First-principles data

[DFT-r2SCAN] Ge (Fd-3m), in tension along [110], other stresses relaxed: bond length d of the most stretched Ge–Ge pair at a tensile strain of 27.5% = 2.732 Å, bond length d of the most stretched Ge–Ge pair at a tensile strain of 30% = 2.754 Å